Computed values

[DFT-PBEsol] AgAl2Se4 (space group P-42m): formation energy = -0.56 eV per atom
[DFT (r2SCAN)] Ru₃TiNbV (space group P4mm): formation energy = -0.47 eV per atom
[HSE06+D3(BJ)] ordered Hf₀.₂Ti₀.₈Te₂ (space group P-3m1) (remark: doubtful: it includes the strain energy of another functional's geometry): formation energy = -0.83 eV per atom
[MS1] Al₅PdCo₂Ir₂ (space group C2/m) (remark: doubtful: it includes the strain energy of another functional's geometry): formation energy = -0.89 eV per atom
[AM05] ZnAuY (space group Pnma) (remark: doubtful: it includes the strain energy of another functional's geometry): formation energy = -0.70 eV per atom
[DFT (r2SCAN)] B₆P₃AsSb₂ (space group P3m1): formation energy = -0.01 eV per atom
[DFT (LDA)] CuCo₅Ag₂ (space group Cmmm): formation energy = 0.38 eV per atom
[GAM] Cu₃Pt₅ (space group Cmmm): formation energy = -0.10 eV per atom